DFT results

Mn at the Σ27 (115)[1-10] symmetric tilt grain boundary in fcc Cu (GB solute coverage = 1.0 atoms nm⁻²) was studied in DFT (r2SCAN) (remark: this method missed its lab check; may depend on the cell's size), where its segregation energy at the most stable site, relative to the most stable site in bulk Cu (negative = bound) equals -0.30 eV.
gaseous SiHBrI (name: bromoiodosilyl radical) was studied in r²SCAN-D4//ωB97X-D3(BJ) (remark: not checked against measurements), where its vertical ionisation energy (VIE) equals 8.42 eV, its vertical electron affinity (VEA) equals 1.59 eV, its adiabatic electron affinity (EA_a) equals 2.48 eV and its vertical photodetachment energy of the anion equals 3.03 eV.
HfO2:Zr in the polar orthorhombic phase at 50% cation substitution, the dopants filling adjacent (010) cation planes in turn (σ = 0, Hf16Zr16O64 simulation cell, monodomain, direction 1 = longest axis, direction 3 = +P defined from the fluorite structure) was studied in DFT (PBEsol) (remark: not checked against measurements), where its elastic stiffness constant C44 equals 86 GPa, its elastic stiffness constant C55 equals 89 GPa and its elastic stiffness constant C66 equals 128 GPa.
Within DFT (r2SCAN), Zn on Sn's site next to interstitial H in rutile SnO2 [P42/mnm] (charge -1) is found to have an O Bader charge averaged over 2 atoms located 3.0 Å from the center of the defect of -1.29 e, an atoms-in-molecules (AIM) charge of one oxygen atom 3.1 Å from the defect's center of -1.30 e, an atoms-in-molecules (AIM) charge of one tin atom 3.1 Å from the defect's center of 2.56 e, an atoms-in-molecules (AIM) charge of one tin atom 3.2 Å from the defect's center of 2.58 e, an atoms-in-molecules (AIM) charge of one oxygen atom 3.4 Å from the defect's center of -1.30 e and an atoms-in-molecules (AIM) charge of one tin atom 3.8 Å from the defect's center of 2.58 e.
Al3V [I4/mmm, no. 139] (0.2 at% Al above stoichiometry, D0_22 (tI8) polymorph) was studied in r²SCAN + transition-state theory with r²SCAN vibrations (remark: this method missed its lab check on diffusion in compounds; uses lower magnetic states in which it wasn't relaxed; a lower path may exist), where its in-plane (basal) diffusion activation energy Q at 300 °C for net transport of entire formula units (not tracer diffusion) equals 3.77 eV, its log10[Df.u. (cm² s⁻¹)] for net mass transport, not tracer diffusion, at 100 °C, ⊥ c equals -52.1, its log10[Df.u. (cm² s⁻¹)] for net mass transport, not tracer diffusion, at 300 °C, ⊥ c equals -34.3, its log10[Df.u. (cm² s⁻¹)] for net mass transport, not tracer diffusion, at 400 °C, ⊥ c equals -29.4, its D0 for net transport of whole formula units (not tracer), ⟂ c equals 0.07 cm²/s and its ΔV* of the net-transport diffusivity of whole formula units (not tracer), in the basal plane equals 0.47 atomic volumes.
An O atom (bonded to 2 Ga and 2 Zn; 3.66 Å from the defect) at an O vacancy holding two H (charge +2; as one H on metal and a hydroxyl; the missing O was bonded to 2 In and 2 Zn; nearest metals In at 2.0 Å, In at 2.2 Å, Zn at 2.2 Å, Zn at 2.3 Å and Ga at 3.4 Å) in low-density amorphous InGaZnO4 (5.24 g/cm³) was studied in DFT (r2SCAN) (remark: such values missed their lab check; a learned potential made the glass), where its ¹⁷O QCC (C_Q) equals -3.19 MHz and its asymmetry parameter of the nuclear quadrupole interaction equals 0.88.
Within optB86b-vdW, a stack of α-In2Se3-type Ga2Se3 (fourfold side up), α-In2Se3-type Ga2Se3 (fourfold side up) and α-In2Se3-type Ga2Se3 (fourfold side down) (bottom to top) in AcBbA BaCcB CaAbC stacking (stacking listed bottom to top, anions in uppercase) (remark: not checked against measurements) is found to have an in-plane lattice constant held at the single-layer value of 3.800 angstrom.
Mo(C6H6)2 adsorbed on amorphous HfO2 surface with an OH density of 6.7 nm⁻² (1.19 nm² of surface per supercell) was studied in HSE06-D3(BJ)//r²SCAN+rVV10 (remark: not checked against measurements; a structure isn't fully relaxed; one patch of a glass that a learned potential made), where its molecular adsorption energy, E(surface + molecule) − E(surface) − E(molecule) equals -1.38 eV.
Al(CH3CH(CH2)CH3)2Cl adsorbed on the Al/Ni-terminated NiAl(110) surface was studied in optB88-vdW//rev-vdW-DF2 (remark: the same calculation in rev-vdW-DF2 missed its lab check), where its adsorption energy E_ads (negative = bound) equals -1.66 eV and its energy of formation from Al(s), CH4(g), HCl(g) and H2(g) equals 2.11 eV.
Within r²SCAN on HSE06 geometries, a vacancy–H defect pair (V_N–H_i) in β-Si3N4 (charge -3, spin 1/2, on the N site with 3 Si at a mean 1.74 Å, about Cs symmetry, nucleus: Si with 4 N at 1.71 to 1.75 Å, 5.01 Å from the atom with the most spin, mean of 2 alike) (remark: the isotropic part lacks core polarization) is found to have a ²⁹Si a_iso of -64.7 MHz and a ²⁹Si anisotropic hyperfine parameter b (with A∥ = a + 2b) of -2.63 MHz.
Within ωB97M-V//r²SCAN+rVV10, the reaction O-H* + O-InMe2* → (O)2InMe* + CH4 (later ligand exchange; following O-H* + InMe3 → O-InMe2* + CH4; the grafted In is bonded to one O of the surface) on amorphous SiO2 surface with an OH density of 4.1 nm⁻² (slab model with a 1.45 nm² lateral cell) (remark: not checked against measurements; one patch of a glass that a learned potential made) is found to have an E_rxn to fully separated products of -0.12 eV and an energy of reaction to the adsorbed products (desorption not included) of 0.02 eV.
The etch step *Ta + *OH + HF(g) → *Ta-F + H2O(g) (HF turning OH into H2O) on OH-terminated amorphous Ta2O5 (4.7 OH nm⁻²) (at a site with one Ta that starts bonded to O at 1.88, O at 1.93, O at 1.98, O at 2.01, O at 2.02 and O at 2.14 Å, 1.27 nm² cell) was studied in r²SCAN+rVV10 (remark: one patch of a glass that a learned potential made; the saddle covers only a later part of the step; the surface is metastable, as it has a lower form; charges from the smooth valence density), where its Bader charge on the reacting O in the TS equals -1.29 e, its Bader charge on the reacting F in the TS equals -0.80 e and its Bader charge on the reacting H in the TS equals 0.71 e.
Within r²SCAN+rVV10 on rev-vdW-DF2 geometries, an ordered monolayer of the alkyne C20H38 (R-C≡CH → RCC* + ½ H2, R = octadecyl) on clean Ru(0001) (5.29 molecules per square nanometre, with 1 in the computational cell) (remark: not checked against measurements) is found to have a monolayer formation energy per molecule from the uncoated substrate and the vapor (negative values favorable) of -4.02 eV and a work function of the bare surface of 5.16 eV.
An O atom (bonded to 2 In and 2 Ga; 3.09 Å from the defect) at interstitial H (charge -1; as H on metal; nearest metals In at 1.9 Å, In at 2.0 Å, Ga at 2.6 Å, In at 2.9 Å and Ga at 3.4 Å) in a-InGaO (In:Ga = 1:1) was studied in DFT (r2SCAN) (remark: such values missed their lab check; a learned potential made the glass; usually not the lowest form at this charge; includes a lasting rearrangement of the glass), where its ¹⁷O QCC (C_Q) equals 2.32 MHz and its asymmetry parameter of the nuclear quadrupole interaction equals 0.32.
One H2 molecule in amorphous Nb2O5 (at one cell's bottleneck, in a ring of 5 Nb and 5 O atoms, centred 2.12 Å from the nearest atom of the undisturbed glass, closest contact H to O 2.22 Å, at the transition state) was studied in r²SCAN+rVV10 (remark: a learned potential made the glass), where its overall charge on the molecule by Bader partitioning equals 0.01 e, its molecular bond length d equals 0.738 angstrom, its maximum host-atom displacement equals 0.22 angstrom and its glass-network distortion energy ΔE_dist equals 0.11 eV.
Within HSE06-D3//r²SCAN+rVV10, In(acac)3 adsorbed on bare wurtzite ZnO(10-10) (associative (non-dissociative) adsorption at 0.54 nm⁻²) (remark: not checked against measurements; partly dissociated, with a bond stretched by over 18%) is found to have an adsorption energy (negative if bound) of -4.06 eV.
A Ga atom (bonded to 5 O; to 6 O without the defect; 2.45 Å from the defect) at interstitial H (charge +1; as a hydroxyl; nearest metals Ga at 2.5 Å, Ga at 2.5 Å, In at 2.6 Å, Ga at 2.7 Å and In at 3.1 Å) in amorphous InGaZnO_x (In/Ga/Zn molar ratio 2/2/1) was studied in DFT (r2SCAN) (remark: such values missed their lab check; a learned potential made the glass), where its ⁷¹Ga C_Q equals -27.0 MHz and its asymmetry parameter of the nuclear quadrupole interaction equals 0.61.
Within DFT (r2SCAN), a Ga atom (bonded to 4 O; 3.20 Å from the defect) at an O vacancy (charge 0; the missing O was bonded to 3 Ga; nearest metals Ga at 1.6 Å, Ga at 1.7 Å, Ga at 2.4 Å, Ga at 2.8 Å and Ga at 3.2 Å) in amorphous InGaZnO_x (In/Ga/Zn molar ratio 1/4/1) (remark: not checked against measurements; a learned potential made the glass; with the core hole its sign may differ) is found to have an initial-state Ga 1s binding energy relative to the average for gallium in the defect-free film of -0.24 eV and an initial-state contribution to the Ga 1s binding energy shift, referenced to the same atom with no defect present of 0.03 eV.
acetic acid adsorbed on Si(100)-(2×1), with one H on each dimer atom (associative (non-dissociative) adsorption at 0.85 nm⁻²) was studied in HSE06-D3//r²SCAN+rVV10 (remark: not checked against measurements; at best metastable, as a reacted form is lower in r2SCAN+rVV10), where its adsorption energy (negative if bound) equals -0.36 eV.
LaOsSi3 [I4mm, no. 107] (r2SCAN-optimized geometry) was studied in r²SCAN + Boltzmann transport with a constant relaxation time (remark: this method missed its lab check on Hall coefficients for a constant mean free path), where its ordinary RH at 295 K (H ∥ a, low-field limit, negative if electron-like) equals 2.37 ×10⁻¹⁰ m³/C, its weak-field ordinary Hall constant at 295 K for a c-axis field (positive if hole-like) equals 2.65 ×10⁻¹⁰ m³/C and its orientation-averaged normal Hall coefficient at 295 K (low field, negative for n-type conduction) equals 2.46 ×10⁻¹⁰ m³/C.
Within LC-ωPBE-D3(BJ)/SMD//B3LYP-D4 with no outer waters, the aqueous conversion of [Ta(NO2)(OH)4(H2O)] (distorted octahedral, singlet, ligand bound by 1 O) to [Ta(NO2)(OH)4] (octahedral, singlet, ligand bound by 2 O) (balanced by liquid water; ligand, in any protonation state: nitrite) (remark: not checked against measurements) is found to have a ΔG⦵ at 25 °C of 8.6 kJ mol⁻¹.
a lone Ir adatom on W(110) with 0.5 ML of O preadsorbed at threefold hollows in a (2×1) pattern was studied in RPBE (remark: the same calculation in r2SCAN+rVV10 missed its lab check on barriers), where its hopping barrier along the easiest diffusion direction equals 1.142 eV and its hopping barrier in the direction with the second-lowest diffusion barrier equals 2.312 eV.
The reaction SiH4(g) → SiH3* + H* (dissociative adsorption) at two bonded surface atoms (bare Ge and bare Ge) on otherwise hydrogen-terminated Ge(110) surface (slab model with a 1.36 nm² lateral cell) was studied in transition-state theory on HSE06-D3(BJ)//r²SCAN+rVV10 (remark: r2SCAN+rVV10 missed its lab check on barriers), where its common logarithm of the barrier-crossing frequency per free site, in s⁻¹, from the gas at 1 Torr and 300 °C equals -0.8, its common logarithm of the barrier-crossing frequency per free site, in s⁻¹, from the gas at 1 Torr and 400 °C equals -0.3, its common logarithm of the barrier-crossing frequency per free site, in s⁻¹, from the gas at 1 Torr and 500 °C equals 0.1, its base-10 logarithm of the rate constant (s⁻¹) at 300 °C, with the adsorbed state as the initial state equals 4.8, its base-10 logarithm of the rate constant (s⁻¹) at 400 °C, with the adsorbed state as the initial state equals 5.8 and its base-10 logarithm of the rate constant (s⁻¹) at 500 °C, with the adsorbed state as the initial state equals 6.5.
substitutional Os on the W site in freestanding 2H-WS2 monolayer was studied in rev-vdW-DF2 (remark: such values missed their lab check), where its charge-state transition level (0/-1) referenced to the VBM equals 2.01 eV, its charge-state transition level (0/-1) under the CBM equals -0.14 eV and its absolute (0/-1) transition level (vacuum level = 0) equals -3.92 eV.